Simulation summary

| Formula | Space group | System | Method | Remark | Result |
|---|---|---|---|---|---|
| FeCu$_4$S$_4$ | I$\bar{4}$2m, no. 121 | external pressure of 4.5 GPa | rVV10+SOC | - | net magnetic moment μ 0.44 Bohr magnetons per atom |
| Ge3Si6C | Cm | - | GGA-PBEsol | - | ΔE$_f$ 0.19 eV/atom |
| SnCu | R$\bar{3}$m, no. 166 | - | HSE06 | doubtful: it includes the strain energy of another functional's geometry | energy difference ΔE with respect to the P63/mmc phase 150.4 meV per atom |
| Mg2ZnBN3 | P63/mmc | - | TPSSh | - | theoretical direct gap E$_g$,dir 1.620 eV |